With DD-PBE0 on HSE06 geometries, we obtain for the S–S complex (S_C–S_C) in 4H-carborundum (space group P63mc, no. 186) (4H polytype, charge +1, spin 1/2, on the hexagonal site of C and the quasi-cubic site of C, about Cs symmetry, nucleus: S with 4 Si at 2.12 to 2.29 Å, part of the defect, 2.29 Å from the atom with the most spin) (remark: the isotropic part lacks core polarization) a ³³S Fermi contact hyperfine coupling of 47.0 MHz and a uniaxial hyperfine constant (A∥ − a)/2 of sulfur-33 of 0.99 MHz.

Calculations on the S–S complex (S_O–S_O) in wurtzite zinc(II) oxide (charge +1, spin 1/2, about Cs symmetry, nucleus: S with 4 Zn at 2.27 to 2.34 Å, part of the defect and with the most spin, mean of 2 alike) with r²SCAN on HSE06 geometries (remark: this charge is never the stable one; the isotropic part lacks core polarization) yield a ³³S Fermi contact hyperfine coupling of 38.4 MHz and a uniaxial hyperfine constant (A∥ − a)/2 of sulfur-33 of 29.5 MHz.

With PBEsol on HSE06 geometries, we obtain for the S–Fe complex (S_O–Fe_Ga) in beta-gallia (charge +2, spin 5/2, on the O site with 3 Ga at a mean 1.91 Å and the Ga site with 6 O at a mean 2.00 Å, about C1 symmetry, nucleus: S with 1 O at 1.67 Å, 2 Ga at 2.25 to 2.37 Å and 1 Fe at 2.63 Å, part of the defect, 2.63 Å from the atom with the most spin) (remark: the isotropic part lacks core polarization) a ³³S Fermi contact hyperfine coupling of 15.5 MHz and a uniaxial hyperfine constant (A∥ − a)/2 of sulfur-33 of 1.86 MHz.

With HSE06, we obtain for the S–S complex (S_C–S_C) in cubic carbon (space group Fd-3m, no. 227) (charge +1, spin 1/2, about C2h symmetry, nucleus: S with 3 C at 1.67 to 1.73 Å and 1 S at 1.70 Å, part of the defect and with the most spin, mean of 2 alike) (remark: the isotropic part lacks core polarization) a ³³S Fermi contact hyperfine coupling of -11.6 MHz and a uniaxial hyperfine constant (A∥ − a)/2 of sulfur-33 of 7.93 MHz.

With r²SCAN on HSE06 geometries, we obtain for the Ti–S complex (Ti_Hf–S_O) in m-hafnium dioxide (charge -1, spin 1/2, on the O site with 3 Hf at a mean 2.08 Å, about C1 symmetry, nucleus: S with 1 Ti at 2.31 Å and 2 Hf at 2.40 to 2.49 Å, part of the defect, 2.31 Å from the atom with the most spin) (remark: the isotropic part lacks core polarization) a ³³S Fermi contact hyperfine coupling of -7.14 MHz and a uniaxial hyperfine constant (A∥ − a)/2 of sulfur-33 of -0.60 MHz.

With HSE06, we obtain for the O–S complex (O_i–S_Ge) in germanium-I (at the measured lattice, charge +1, spin 1/2, about C1 symmetry, nucleus: S with 3 Ge at 2.34 to 2.47 Å, part of the defect, 2.88 Å from the atom with the most spin) (remark: the isotropic part lacks core polarization) a ³³S Fermi contact hyperfine coupling of 158 MHz and a uniaxial hyperfine constant (A∥ − a)/2 of sulfur-33 of 4.36 MHz.

With HSE06, we obtain for a S-on-O substitution (S_O) in monoclinic zirconium oxide (charge -1, spin 1/2, on the O site with 3 Zr at a mean 2.09 Å, about C1 symmetry, nucleus: S with 4 Zr at 2.39 to 3.07 Å and 2 O at 2.69 to 2.72 Å, part of the defect, 2.42 Å from the atom with the most spin) (remark: the isotropic part lacks core polarization) a ³³S Fermi contact hyperfine coupling of -3.97 MHz and a uniaxial hyperfine constant (A∥ − a)/2 of sulfur-33 of -0.19 MHz.

Calculations on the S–Ga complex (S_O–Ga_Si) in low quartz (silicon dioxide) (charge +2, spin 1/2, about C1 symmetry, nucleus: S with 1 O at 1.58 Å and 1 Si at 2.35 Å, part of the defect and with the most spin) with PBEsol on HSE06 geometries (remark: the isotropic part lacks core polarization) yield a ³³S Fermi contact hyperfine coupling of 22.0 MHz and a uniaxial hyperfine constant (A∥ − a)/2 of sulfur-33 of 72.8 MHz.

Calculations on the S–S complex (S_Si–S_Si) in diamond cubic elemental silicon (charge +1, spin 1/2, about D3d symmetry, nucleus: S with 3 Si at 2.29 to 2.30 Å, part of the defect, 2.29 Å from the atom with the most spin, mean of 2 alike) with DD-PBE0 on HSE06 geometries (remark: probably depends on the cell's size; sensitive to the k-mesh; the isotropic part lacks core polarization) yield a ³³S Fermi contact hyperfine coupling of 99.8 MHz and a uniaxial hyperfine constant (A∥ − a)/2 of sulfur-33 of 0.70 MHz.